Within PBEsol, monoclinic Ge6SSeTe4 (Cm, no. 8) is found to have a D_calc of 5.280 g/cm³, an average nearest-neighbor distance ⟨dNN⟩ of 2.661 Å, a lattice parameter along the a axis of 18.38 Å, a unit cell dimension b of 3.962 Å, a lattice parameter c of 10.15 Å and a β (conventional cell) of 115.9 deg.
Pu2C3-type yttrium sesquicarbide (-1% uniaxial strain parallel to [110]) was studied in r2SCAN, where its D_calc equals 5.069 g/cm³, its average nearest-neighbor distance ⟨dNN⟩ equals 1.789 Å, its distance from Y to its farthest first-shell neighbor equals 3.060 Å and its mean lateral strain ε_lat equals 0.534 %. Experiment gives Y2C3 (Pu2C3 type, I-43d) a density of 5.09 g/cm³ (X-ray density; prepared at 70 kbar, 1300 C, X-ray diffraction).
orthorhombic Ni2Pb3O5 (Cmmm, no. 65) was studied in r2SCAN, where its D_calc equals 9.328 g/cm³, its average nearest-neighbor distance ⟨dNN⟩ equals 2.076 Å, its lattice parameter along the a axis equals 3.849 Å, its unit cell dimension b equals 21.80 Å, its lattice parameter c equals 3.475 Å and its Pb-site bond distance averaged over the first neighbor shell equals 2.599 Å.
Within rVV10, C12H32N2S9 (C2) is found to have a D_calc of 1.293 g/cm³, an average nearest-neighbor distance ⟨dNN⟩ of 1.207 Å, a lattice parameter along the a axis of 12.50 Å, a unit cell dimension b of 8.178 Å, a lattice parameter c of 12.62 Å and a β (conventional cell) of 101.1 deg.
tetragonal Cu2CdMgTe4 (I-4m2, no. 119) was studied in r2SCAN, where its D_calc equals 6.692 g/cm³, its average nearest-neighbor distance ⟨dNN⟩ equals 2.737 Å, its lattice parameter along the a axis equals 5.791 Å, its lattice parameter c equals 11.46 Å and its avg. NN distance at the Cu site (6 neighbors) equals 2.828 Å.
orthorhombic Cu5Mg2O7 (Imm2, no. 44) was studied in PBEsol, where its D_calc equals 5.041 g/cm³, its average nearest-neighbor distance ⟨dNN⟩ equals 1.935 Å, its lattice parameter along the a axis equals 3.325 Å, its unit cell dimension b equals 22.97 Å, its lattice parameter c equals 4.126 Å and its avg. NN distance at the Cu site (4 neighbors) equals 1.937 Å.
Fe2Pt2CuNi2 (C2/m) was studied in PBEsol, where its D_calc equals 13.21 g/cm³, its average nearest-neighbor distance ⟨dNN⟩ equals 2.550 Å, its lattice parameter along the a axis equals 8.231 Å, its unit cell dimension b equals 3.617 Å, its lattice parameter c equals 5.818 Å and its β (conventional cell) equals 97.79 deg.
orthorhombic Cu3Pt4Mn (Pmmm, no. 47) was studied in r2SCAN, where its D_calc equals 15.45 g/cm³, its average nearest-neighbor distance ⟨dNN⟩ equals 2.647 Å, its lattice parameter along the a axis equals 3.606 Å, its unit cell dimension b equals 3.906 Å, its lattice parameter c equals 7.827 Å and its avg. NN distance at the Cu site (12 neighbors) equals 2.691 Å.
Within PBEsol, cubic Ru4Co8Nb3Hf (Pm-3m, no. 221) is found to have a D_calc of 10.57 g/cm³, an average nearest-neighbor distance ⟨dNN⟩ of 2.506 Å, a lattice parameter along the a axis of 5.939 Å and an avg. NN distance at the Ru site (8 neighbors) of 2.574 Å.
Ta2NbPO10 (Cm) was studied in PBEsol, where its D_calc equals 6.676 g/cm³, its average nearest-neighbor distance ⟨dNN⟩ equals 1.777 Å, its lattice parameter along the a axis equals 7.096 Å, its unit cell dimension b equals 7.182 Å, its lattice parameter c equals 7.065 Å and its β (conventional cell) equals 116.8 deg.
Within r2SCAN, monoclinic AuTa5 (C2/m, no. 12) is found to have a D_calc of 17.08 g/cm³, an average nearest-neighbor distance ⟨dNN⟩ of 2.838 Å, a lattice parameter along the a axis of 10.27 Å, a unit cell dimension b of 3.467 Å, a lattice parameter c of 6.349 Å and a β (conventional cell) of 108.6 deg.
tetragonal Cu8Mo (I4/mmm, no. 139) was studied in PBEsol, where its D_calc equals 9.335 g/cm³, its average nearest-neighbor distance ⟨dNN⟩ equals 2.461 Å, its lattice parameter along the a axis equals 9.111 Å, its lattice parameter c equals 2.590 Å and its avg. NN distance at the Cu site (12 neighbors) equals 2.597 Å.
tetragonal V5Te2 (I4/mmm, no. 139) was studied in r²SCAN+D3(BJ), where its D_calc equals 7.072 g/cm³, its average nearest-neighbor distance ⟨dNN⟩ equals 2.651 Å, its lattice parameter along the a axis equals 3.189 Å, its lattice parameter c equals 23.55 Å and its avg. NN distance at the Te site (5 neighbors) equals 2.761 Å.
monoclinic SnSSe (Pm, no. 6) was studied in r²SCAN+D3(BJ), where its D_calc equals 5.129 g/cm³, its average nearest-neighbor distance ⟨dNN⟩ equals 2.621 Å, its lattice parameter along the a axis equals 6.478 Å, its unit cell dimension b equals 3.744 Å, its lattice parameter c equals 12.47 Å and its β (conventional cell) equals 100.3 deg.
Within r2SCAN, orthorhombic NbV3 (Cmcm, no. 63) is found to have a D_calc of 7.023 g/cm³, an average nearest-neighbor distance ⟨dNN⟩ of 2.587 Å, a lattice parameter along the a axis of 6.159 Å, a unit cell dimension b of 8.695 Å, a lattice parameter c of 4.340 Å and an avg. NN distance at the V site (8 neighbors) of 2.658 Å.
cubic CoTa7 (Pm-3, no. 200) (+1.5% equibiaxial strain in (001)) was studied in r2SCAN, where its D_calc equals 15.61 g/cm³, its average nearest-neighbor distance ⟨dNN⟩ equals 2.646 Å, its shortest Co–X distance (X in the first shell) equals 2.865 Å, its distance from Co to its farthest first-shell neighbor equals 2.927 Å and its strain along the (001) plane normal equals -1.267 %.
orthorhombic CdNb5 (Cmmm, no. 65) was studied in r2SCAN, where its D_calc equals 8.735 g/cm³, its average nearest-neighbor distance ⟨dNN⟩ equals 2.808 Å, its lattice parameter along the a axis equals 4.701 Å, its unit cell dimension b equals 13.62 Å, its lattice parameter c equals 3.425 Å and its avg. NN distance at the Cd site (14 neighbors) equals 3.086 Å.
Within r²SCAN+D3(BJ), rhombohedral BiSnAu (R-3m, no. 166) is found to have a D_calc of 10.83 g/cm³, an average nearest-neighbor distance ⟨dNN⟩ of 2.858 Å, a lattice parameter along the a axis of 4.589 Å and an avg. NN distance at the Au site (7 neighbors) of 2.903 Å.
Within HSE06, cubic HfAg2SeO6 (Fm-3m, no. 225) (remark: doubtful: two programs disagree under PBEsol) is found to have a D_calc of 8.364 g/cm³.
Within r2SCAN, tetragonal NiRuMo2Si2 (P-4m2, no. 115) is found to have a D_calc of 7.426 g/cm³ and an average nearest-neighbor distance ⟨dNN⟩ of 2.431 Å.
Within PBEsol, cubic AlAu2Li (Fm-3m, no. 225) (remark: doubtful) is found to have a D_calc of 11.73 g/cm³.
Within r2SCAN, MgHf2N (R-3m) (started as C2/m) is found to have a D_calc of 9.626 g/cm³, an average nearest-neighbor distance ⟨dNN⟩ of 2.466 Å, a lattice parameter along the a axis of 3.212 Å, a lattice parameter c of 22.89 Å and a shortest Mg–X distance (X any atom) of 3.176 Å.
Within r2SCAN, monoclinic Nb3TaAs2N2 (Cm, no. 8) is found to have a D_calc of 9.401 g/cm³, an average nearest-neighbor distance ⟨dNN⟩ of 2.346 Å, a lattice parameter along the a axis of 11.41 Å, a unit cell dimension b of 3.123 Å, a lattice parameter c of 6.563 Å and a β (conventional cell) of 105.5 deg.
monoclinic TlPdSe (C2/m, no. 12) was studied in r2SCAN, where its D_calc equals 8.577 g/cm³, its average nearest-neighbor distance ⟨dNN⟩ equals 2.621 Å, its lattice parameter along the a axis equals 13.49 Å, its unit cell dimension b equals 3.732 Å, its lattice parameter c equals 5.999 Å and its β (conventional cell) equals 91.83 deg.
Within r2SCAN, tetragonal Pt6TiIn (P4/mmm, no. 123) is found to have a D_calc of 17.68 g/cm³, an average nearest-neighbor distance ⟨dNN⟩ of 2.757 Å, a lattice parameter along the a axis of 3.970 Å, a lattice parameter c of 7.945 Å and an avg. NN distance at the In site (12 neighbors) of 2.854 Å.
cubic bismuth monotelluride (F-43m, no. 216) was studied in r2SCAN, where its D_calc equals 6.029 g/cm³, its average nearest-neighbor distance ⟨dNN⟩ equals 3.111 Å, its lattice parameter along the a axis equals 7.184 Å and its shortest Bi–X distance (X any atom) equals 3.111 Å. In experiments on BiTe (tsumoite, P-3m1), the density is 8.23 g/cm³ (calculated from X-ray cell).
Within r2SCAN, Au3Li4 (Immm) is found to have a D_calc of 9.882 g/cm³, an average nearest-neighbor distance ⟨dNN⟩ of 2.689 Å, a lattice parameter along the a axis of 2.805 Å, a unit cell dimension b of 3.692 Å, a lattice parameter c of 20.08 Å and an avg. NN distance at the Li site (12 neighbors) of 2.760 Å.
tetragonal CoAu2Sr2O2Se2 (I4/mmm, no. 139) was studied in PBEsol, where its D_calc equals 8.750 g/cm³, its average nearest-neighbor distance ⟨dNN⟩ equals 2.493 Å, its lattice parameter along the a axis equals 3.978 Å, its lattice parameter c equals 19.62 Å and its avg. NN distance at the Au site (8 neighbors) equals 2.818 Å.
Within PBEsol, SrMgAl4 (F-43m) is found to have a D_calc of 2.895 g/cm³, an average nearest-neighbor distance ⟨dNN⟩ of 2.975 Å, a lattice parameter along the a axis of 7.960 Å and an avg. NN distance at the Sr site (16 neighbors) of 3.337 Å.
Within r2SCAN, rhombohedral FeMgCl6 (R-3, no. 148) is found to have a D_calc of 2.801 g/cm³, an average nearest-neighbor distance ⟨dNN⟩ of 2.353 Å, a lattice parameter along the a axis of 6.036 Å, a lattice parameter c of 16.50 Å and an avg. NN distance at the Cl site (2 neighbors) of 2.417 Å.
Within r2SCAN, rhombohedral Ir3TaO8 (R-3, no. 148) is found to have a D_calc of 12.29 g/cm³, an average nearest-neighbor distance ⟨dNN⟩ of 2.008 Å, a lattice parameter along the a axis of 6.956 Å, a lattice parameter c of 8.566 Å and an avg. NN distance at the Ir site (6 neighbors) of 2.017 Å.
Within r2SCAN, orthorhombic Ga2Ag2Se3S (Fmm2, no. 42) is found to have a D_calc of 6.095 g/cm³, an average nearest-neighbor distance ⟨dNN⟩ of 2.536 Å, a lattice parameter along the a axis of 6.156 Å, a unit cell dimension b of 10.73 Å, a lattice parameter c of 10.29 Å and an avg. NN distance at the Ag site (10 neighbors) of 3.136 Å.